formula	space group	theory	elastic shear modulus [GPa]	tensile modulus [GPa]	negative ratio of transverse to axial strain	ρ_calc [g/cc]	bulk modulus of elasticity [GPa]	universal elastic anisotropy index
Ni2STaTe2	P2_1/m	r2SCAN+rVV10	23.2	58.3	0.26	7.66	31.3	5.3
L11 AgPd	-	r2SCAN	47.8	129	0.35	11.2	142	1.2
Sr2PdPt	P21/m	r2SCAN	23.3	60.2	0.30	7.42	48.8	0.24
Sc3ZrP4	Cmmm	r2SCAN	78.0	190	0.22	3.89	113	0.37